Calculated properties

formula & symmetry & system & theory & remark & net spin moment [μB per atom] \\
\hline
monoclinic Ga3Co7 & C2/m & (010) surface, 8.1 Å thick & HSE & doubtful: the cells may be in different spin or electronic states, so their differences needn't come from the stated change & 1.28 \\
orthorhombic NiCdF4 & Cmmm & - & HSE & - & 0.33 \\
In5Ti2 & - & slab model of the (100) surface, approx. thickness 10 Å, Cd instead of the outermost In & HSE & - & 0.39 \\
cubic SnRuVTi & F-43m & (110) surface, 8.9 Å thick & GGA-PBEsol & - & 0.67 \\
monoclinic Sn3V2Se10 & C2/m & freestanding sheet, 1 monolayer & rVV10 & - & 0.10 \\
D019 GaFe3 & - & (10-10) surface, 13.2 Å thick & GGA-PBEsol & - & 1.55 \\
hexagonal Sn3Rh2RuU3 & P-6 & - & PBEsol+SOC & - & 0.53 \\
tetragonal NiPt2CoFe2 & P4mm & - & mTASK & - & 1.71 \\